SiO2 (#14); DFT-HSE06; formation energy from the elements -2.91 eV atom⁻¹ [experiment: SiO2 (alpha quartz, P3121): formation enthalpy = -910.94 kJ/mol]
SnInI3 (001) (#12), thickness t = 11.6 Å; r2SCAN-L (remark: doubtful: it includes the strain energy of another functional's geometry); surface energy 0.05 J/m^2
InBa3Se4Br (#69), sulfur atom occupying a selenium lattice site, 1 in every 16 substituted; DFT-HSE06; computed maximum gap around the Fermi energy 3.215 eV; computed ε(lowest unoccupied) − ε(highest occupied) 3.215 eV
MnCoO3 (#148), vanadium atom occupying a manganese lattice site, 1 in every 8 substituted; optPBE-vdW (remark: doubtful: it includes the strain energy of another functional's geometry); ΔE_sub -1.71 eV
La8P4Se3 (#12); PET-OMat-S (machine-learned potential); volume per atom 29.5 A^3/atom
Ga3In3Sc2N8 (#156), boron atom occupying a gallium lattice site (site 1 of 3), 1 in every 12 substituted; DFT-HSE06 (remark: doubtful: the cell isn't fully relaxed); ΔE_sub 1.04 eV
Ba2NiP (R3m), (11-20) surface, 8.2 Å film; DFT-r2SCAN; density of states within about 0.2 eV of the Fermi energy 0.486 states/eV per atom
TaVGe (P4/nmm), (100) surface, 5.4 Å film; DFT-PBEsol; density of states within about 0.2 eV of the Fermi energy 0.860 states/eV per atom
Ga2IrRuSr (100) (#119), thickness t = 8.5 Å; MS1; work function 3.82 eV
MoSeTe (Imm2); rVV10; computed minimum vertical band gap 0.970 eV
GaPdRhBa2 (#129); DFT-HSE06; density of states within about 0.4 eV of the Fermi energy 0.346 states/eV per atom
Ni2HfSi2 (#139); AM05; density of states within about 0.4 eV of the Fermi energy 0.535 states/eV per atom
ordered Zr0.25Ti1.75C (#6), neutral titanium vacancy defect (site 3 of 5), 36 atoms per supercell; DFT (LDA); density of states within about 0.4 eV of the Fermi energy 0.680 states/eV per atom
Li2MgCoF6 (R3), Pb substituting for Li (6-fold site), 1 in 8; DFT-HSE06; computed ε(lowest unoccupied) − ε(highest occupied) 0.120 eV; net spin magnetisation per cell 11 μB; maximum site-projected spin moment 2.706 μB
MgFeRhPt (F-43m); rMS-RPBEl; density of states within about 0.4 eV of the Fermi energy 0.680 states/eV per atom; spin polarization around the Fermi energy -67.68 %; maximum site-projected spin moment 3.377 μB
Rh2ThB2C (#139); DFT-PBEsol; volume per atom 12.5 A^3/atom
NiRu4 (010) (#71), thickness t = 5.5 Å; optB86b-vdW (remark: doubtful: it includes the strain energy of another functional's geometry); surface energy 3.35 J/m^2
2H-CuScO2, lutetium atom occupying a scandium lattice site, x_Lu = 12.5%; DFT-HSE06; computed maximum gap around the Fermi energy 3.675 eV; computed ε(lowest unoccupied) − ε(highest occupied) 3.675 eV [experiment: undoped CuScO2 (phase not stated): band gap = 3.5 eV]
ZnSnBi2 (I-42d); optB86b-vdW; density of states within about 0.2 eV of the Fermi energy 0.109 states/eV per atom
NbHf3CN2 (100) (#107), thickness t = 9.0 Å; DFT-r2SCAN; surface energy 1.71 J/m^2
ScYS3 (#63); PET-OMat-S (machine-learned potential); shear modulus (VRH average) 36.37 GPa; E_Hill 94.94 GPa; ω_max(Γ) of the simulation cell 346.5 cm⁻¹; Hill-averaged Poisson ratio 0.305; polycrystalline longitudinal sound velocity 5.937 km/s; polycrystalline transverse sound velocity 3.144 km/s
AlMg2NaSe4 (#121); OFR2 (remark: doubtful); hole effective mass (harmonic mean over directions) 1.713 mₑ
Mg2CdS2Se (Cmc21), Sb substituting for Mg, 1 in 12; DFT-HSE06; computed maximum gap around the Fermi energy 1.185 eV; computed ε(lowest unoccupied) − ε(highest occupied) 1.185 eV; net spin magnetisation per cell 1 μB; maximum site-projected spin moment 0.346 μB
Sr3Au4Al2 (C2/m), Ag substituting for Au (3-fold site), 1 in 12; DFT-HSE06; density of states within about 0.4 eV of the Fermi energy 0.449 states/eV per atom